polar orthorhombic (Pca21) ZrO2 with Ti on 12.5% of the cation sites, (111) film at -2% biaxial strain, one quasi-random Zr28Ti4O64 cell, uniform polarization reversal with the polar and spacer layers swapping roles by r2SCAN+rVV10 (remark: not checked against measurements) → switching barrier 32.2 meV per formula unit, energy of the reversed state relative to the start, with the dopants left in place -0.4 meV per formula unit, spontaneous polarization (half the charge switched along c) 59.7 μC/cm², spontaneous polarization (normal to the film) 35.6 μC/cm²
polar orthorhombic (Pca21) Hf0.5Zr0.5O2 with Ti on 12.5% of the cation sites, (001) film at 0% biaxial strain, one quasi-random Hf14Zr14Ti4O64 cell, lowest unconstrained path found for polarization reversal in 32 formula units by LDA (remark: not checked against measurements) → switching barrier 38.4 meV per formula unit
Y-doped polar orthorhombic HfO2 (Pca2₁) with Y on 6.25% of cation sites and charge-compensating vacancies on 1.56% of O sites, (111) film at -1% biaxial strain, one quasi-random Hf30Y2O63 cell, uniform polarization reversal with the polar and spacer layers swapping roles by r²SCAN (remark: not checked against measurements) → switching barrier 66.0 meV per formula unit, energy of the reversed state relative to the start, with the dopants left in place 17.3 meV per formula unit, spontaneous polarization (half the charge switched along c) 49.7 μC/cm²